DFT results

| compound | system | functional | remark | result |
|---|---|---|---|---|
| rubidium–technetium neutral-atom pair in isolation | lowest-energy state found, zero impact parameter, as a function of c.m. collision energy | scalar-relativistic CCSD(T) | not checked against measurements | apsis of the collision at 3000 eV 0.4647 Å |
| scandium–yttrium neutral-atom pair in isolation | lowest-energy state found, zero impact parameter, as a function of c.m. collision energy | scalar-relativistic LDA | not checked against measurements | apsis of the collision at 1 eV 1.829 Å; apsis of the collision at 3 eV 1.734 Å; apsis of the collision at 10 eV 1.557 Å; apsis of the collision at 30 eV 1.329 Å; apsis of the collision at 100 eV 1.053 Å; apsis of the collision at 300 eV 0.810 Å |
| tin–gold neutral-atom pair in isolation | lowest-energy state found, zero impact parameter, as a function of c.m. collision energy | scalar-relativistic r2SCAN | not checked against measurements | apsis of the collision at 1000 eV 0.763 Å; apsis of the collision at 3000 eV 0.561 Å |
| neon–nickel neutral-atom pair in isolation | lowest-energy state found, zero impact parameter, as a function of c.m. collision energy | scalar-relativistic LDA | not checked against measurements | apsis of the collision at 1 eV 1.623 Å; apsis of the collision at 3 eV 1.439 Å; apsis of the collision at 10 eV 1.239 Å; apsis of the collision at 30 eV 1.045 Å; apsis of the collision at 100 eV 0.813 Å; apsis of the collision at 300 eV 0.596 Å |
| helium–tin neutral-atom pair in isolation | lowest-energy state found, zero impact parameter, as a function of c.m. collision energy | scalar-relativistic PBE0 | not checked against measurements | apsis of the collision at 1000 eV 0.2831 Å; apsis of the collision at 3000 eV 0.1605 Å |
| chlorine–hafnium neutral-atom pair in isolation | lowest-energy state found, zero impact parameter, as a function of c.m. collision energy | scalar-relativistic PBE0 | not checked against measurements | apsis of the collision at 300 eV 0.819 Å; apsis of the collision at 1000 eV 0.583 Å; apsis of the collision at 3000 eV 0.4137 Å |
| an isolated pair of neutral Zn and La atoms | lowest electronic state found, head-on collision, by centre-of-mass energy | scalar-relativistic PBE0 | not checked against measurements | apsis of the collision at 1 eV 2.251 Å; apsis of the collision at 3 eV 2.037 Å; apsis of the collision at 10 eV 1.727 Å; apsis of the collision at 30 eV 1.430 Å; apsis of the collision at 100 eV 1.124 Å; apsis of the collision at 300 eV 0.883 Å |
| krypton–iridium neutral-atom pair in isolation | lowest-energy state found, zero impact parameter, as a function of c.m. collision energy | scalar-relativistic r2SCAN | not checked against measurements | apsis of the collision at 300 eV 0.941 Å; apsis of the collision at 1000 eV 0.696 Å; apsis of the collision at 3000 eV 0.512 Å |
| an isolated pair of neutral Li and Co atoms | lowest electronic state found, head-on collision, by centre-of-mass energy | scalar-relativistic LDA | not checked against measurements | apsis of the collision at 1000 eV 0.2596 Å; apsis of the collision at 3000 eV 0.151 Å |
| calcium–lutetium neutral-atom pair in isolation | lowest-energy state found, zero impact parameter, as a function of c.m. collision energy | scalar-relativistic LDA | not checked against measurements | apsis of the collision at 1000 eV 0.600 Å; apsis of the collision at 3000 eV 0.4292 Å |
| krypton–molybdenum neutral-atom pair in isolation | lowest-energy state found, zero impact parameter, as a function of c.m. collision energy | scalar-relativistic CCSD(T) | not checked against measurements | apsis of the collision at 3000 eV 0.4602 Å |
| an isolated pair of neutral Ti and Ru atoms | lowest electronic state found, head-on collision, by centre-of-mass energy | scalar-relativistic PBE0 | not checked against measurements | apsis of the collision at 1 eV 1.477 Å; apsis of the collision at 3 eV 1.436 Å; apsis of the collision at 10 eV 1.341 Å; apsis of the collision at 30 eV 1.198 Å; apsis of the collision at 100 eV 0.993 Å; apsis of the collision at 300 eV 0.796 Å |
| carbon–cobalt neutral-atom pair in isolation | lowest-energy state found, zero impact parameter, as a function of c.m. collision energy | scalar-relativistic MP2 | not checked against measurements | apsis of the collision at 30 eV 0.862 Å; apsis of the collision at 100 eV 0.685 Å; apsis of the collision at 300 eV 0.521 Å; apsis of the collision at 1000 eV 0.338 Å; apsis of the collision at 3000 eV 0.2097 Å |
| neon–barium neutral-atom pair in isolation | lowest-energy state found, zero impact parameter, as a function of c.m. collision energy | scalar-relativistic MP2 | not checked against measurements | apsis of the collision at 1000 eV 0.511 Å |
| sodium–iron neutral-atom pair in isolation | lowest-energy state found, zero impact parameter, as a function of c.m. collision energy | scalar-relativistic ωB97M-V | not checked against measurements | apsis of the collision at 1000 eV 0.4153 Å; apsis of the collision at 3000 eV 0.2697 Å |
| an isolated pair of neutral Zr and Tl atoms | lowest electronic state found, head-on collision, by centre-of-mass energy | scalar-relativistic PBE0 | not checked against measurements | apsis of the collision at 300 eV 0.983 Å; apsis of the collision at 1000 eV 0.736 Å; apsis of the collision at 3000 eV 0.535 Å |
| an isolated pair of neutral Ti and La atoms | lowest electronic state found, head-on collision, by centre-of-mass energy | scalar-relativistic LDA | not checked against measurements | apsis of the collision at 1000 eV 0.609 Å; apsis of the collision at 3000 eV 0.4329 Å |